Computed values

Si dangling bond back-bonded to three O atoms near the interface of SiO2 on Si0.75Ge0.25(110) strained to Si, 4.3 Å into the amorphous SiO2 from interface 2, total charge 0, reaction: Si• + NH3 → Si-NH2 + H; HSE06 (remark: one path at one site in one model; the bonds that change differ from those named; an end point may not be fully relaxed; not checked against measurements); energy of the transition state with respect to the neutral dangling bond plus free NH3 0.46 eV